{"formula": "MoSeTe", "sg": "P-3m1", "case": "two-dimensional (2D) nanosheet, 1-layer", "xc": "HSE06@PBE", "remark": "doubtful", "ionisation energy [eV]": 4.91}
{"formula": "ordered Ga0.5Al0.5N", "sg": "P3m1", "case": "neutral Al-site vacancy, 36 atoms per supercell", "xc": "PBE+D3(BJ)", "total magnetic moment per cell [Bohr magnetons]": 3, "maximum site-projected spin moment [Bohr magnetons]": 0.241}
{"formula": "(110)-oriented 3C-SiC surface", "sg": "F-43m", "case": "10.9-Å-thick slab passivated with hydrogen", "xc": "optB88-vdW", "ionisation energy [eV]": 5.34}
{"formula": "HfTiV2O8", "sg": "Pm", "case": "Cl on the O site (site 6 of 8), 12.5% Cl-doped", "xc": "DFT (PBEsol)", "lattice constant a [Å]": 5.843, "unit cell dimension b [Å]": 3.643, "lattice constant c [Å]": 9.761, "average distance from the dopant site to its 2 nearest neighbors [Å]": 2.347, "volumetric strain based on volume per atom [%]": 4.151}